First-principles data

- hexagonal Ti<sub>2</sub>RuAl<sub>3</sub> (space group P6<sub>3</sub>/mmc): GGA-PBEsol electronic density of states near the Fermi level (within about 0.4 eV) 0.943 states/eV per atom
- monoclinic Ga<sub>3</sub>Al<sub>2</sub>N<sub>2</sub>P<sub>3</sub> (space group Cm), (010) surface plane, slab thickness = 5.3 Å: r²SCAN IP 5.54 eV
- tetragonal La<sub>3</sub>W<sub>2</sub>N<sub>6</sub> (space group I4/mmm), (101) surface plane, slab thickness = 11.7 Å: rev-vdW-DF2 work function φ 3.13 eV
- trigonal Al<sub>6</sub>P<sub>2</sub>As<sub>3</sub>Sb (space group P3m1), Sn replacing As (site 3 of 3), 1 out of 9: MACE-MPA-0 (machine-learned potential) ΔE<sub>sub</sub> 1.77 eV
- rhombohedral BaSrPtZn (space group R3m): r²SCAN electronic density of states near the Fermi level (within about 0.2 eV) 0.597 states/eV per atom
- monoclinic Ge<sub>5</sub>S<sub>2</sub>SeTe<sub>2</sub> (space group Cm), P replacing S (site 1 of 2), doped with 10% phosphorus: GGA-PBEsol (remark: doubtful: the k-mesh, or the interpolation on it, may be too coarse) lattice parameter a 28.71 Å, cell parameter along the b axis 3.906 Å, lattice constant c 4.221 Å, average bond length at the dopant site (3 nearest neighbors) 2.516 Å, atomic volume change ΔΩ/Ω<sub>0</sub> 0.746 %
- gallium(III) phosphide, vanadium replacing Ga, 1 out of 27: MS1 net spin magnetization integrated over the cell 2 μB, maximum local spin moment 1.821 μB
- hexagonal GdCuGe (space group P6<sub>3</sub>/mmc), (11-20) surface plane, slab thickness = 8.4 Å: GGA-PBEsol calculated E<sub>gap</sub> 0.00 eV
- tetragonal Ag<sub>3</sub>Cu<sub>7</sub> (space group P4mm), (110) surface plane, slab thickness = 3.9 Å: HSE06 (remark: doubtful) electronic density of states near the Fermi level (within about 0.2 eV) 0.225 states/eV per atom
- Pd2Ge (space group P31m), Pt substituting for Ge (site 2 of 2), 1 in 9: r²SCAN electronic density of states near the Fermi level (within about 0.4 eV) 0.355 states/eV per atom
- rhombohedral Ti<sub>5</sub>Si (space group R32), (10-10) surface plane, slab thickness = 5.7 Å: GGA-PBEsol electronic density of states near the Fermi level (within about 0.2 eV) 1.482 states/eV per atom
- Pt4SSe6Te (space group P1): SOGGA electronic density of states near the Fermi level (within about 0.4 eV) 0.291 states/eV per atom